DFT results

Compound & Symmetry & System & Functional & Remark & Result & expt. \\
\hline
hexagonal AuAg & #187 & - & PBEsol & - & formation enthalpy -0.04 eV per atom & Ag0.5Au0.5 (alloy, Fm-3m): formation enthalpy -0.95 kcal/mol, or -0.0412 eV/atom (solid solution) \\
hexagonal Hf4SiN3 & #194 & S_N center (site 1 of 2), 1/18 substitution & PBEsol & doubtful: the k-mesh, or the interpolation on it, may be too coarse & density of states within about 0.4 eV of the Fermi energy 0.377 states/eV per atom & - \\
MgGa2GeN4 & I-42m & (100) surface, 11.4 Å film & PBEsol+D3 & doubtful: it includes the strain energy of another functional's geometry & surface energy per unit area 3.49 J/m² & - \\
(001) monoclinic LaIrO4 surface & #14 & film thickness 3.7 Å & r2SCAN & - & average nearest-neighbor distance ⟨dNN⟩ 1.931 Å; z_max − z_min of the slab's atomic positions 3.228 Å; shortest nearest-neighbor distance 1.812 Å & - \\
Ti4AuGaC2 & P-6m2 & neutral Ti vacancy (site 2 of 2), 32-atom cell, from the pure elements & r2SCAN & - & formation energy E_f 4.45 eV & - \\
monoclinic Y6TaNbO14 & #5 & - & LDA & doubtful: it includes the strain energy of another functional's geometry & formation enthalpy -3.94 eV per atom & - \\
hexagonal YIrBi & #189 & - & PBEsol & - & elastic stiffness coefficient c33 154.9 GPa; elastic stiffness coefficient c44 56.56 GPa; νH 0.315; longitudinal sound velocity vl (polycrystalline) 3.873 km/s; polycrystalline transverse sound velocity 2.012 km/s; Debye temperature (elastic) 239.8 K & - \\
monoclinic PbSnSSe & #10 & Ga_Pb center (next to 4 S and 2 Se), 1/8 substitution & HSE06 & - & computed energy gap between occupied and unoccupied states 0.000 eV & - \\